Within TM, intermetallic HfRuPdGa (I-4m2) is found to have an E$_{f}$ of -0.70 eV/atom.
SnGe$_{3}$ (tin germanide) (R3m) was studied in r2SCAN, where its lattice parameter along the a axis equals 4.180 Å, its lattice constant c equals 40.99 Å, its crystal density equals 5.406 g/cc and its mean nearest-neighbor separation equals 2.521 Å.
BaSrBiInS$_{5}$ (Cmc2$_{1}$) was studied in rev-vdW-DF2 (remark: doubtful: it includes the strain energy of another functional's geometry), where its enthalpy of mixing ΔH$_{mix}$ from the Cmc21 end members Ba$_{2}$BiInS$_{5}$ and Sr$_{2}$BiInS$_{5}$ equals 1.097 meV atom⁻¹.
Within HSE06, intermetallic La$_{2}$Ni$_{2}$Zn (Immm) is found to have a theoretical energy band gap of 0.00 eV.